Simulation summary

At the DFT-PBEsol level, Al4P3As (#38) (-1.5% biaxial strain in the (010) plane) (remark: without LO-TO splitting) shows a highest zone-center phonon frequency of 438 cm⁻¹.

According to SevenNet-0 (machine-learned potential), CdGaAlSSe3 (#1) (+2% biaxial strain in the (001) plane) (remark: without LO-TO splitting) has a highest zone-center phonon frequency of 379 cm⁻¹.

At the DFT-r2SCAN level, W2Ti (#63) (remark: without LO-TO splitting) shows a highest zone-center phonon frequency of 284 cm⁻¹.

At the DFT-PBEsol level, BaHN (#107) (remark: without LO-TO splitting) shows a highest zone-center phonon frequency of 3228 cm⁻¹.